Calculations on rock-salt silicon carbide with non-SCC DFTB (tight binding) yield a total-energy difference E − E_R3m of 897.0 meV/atom.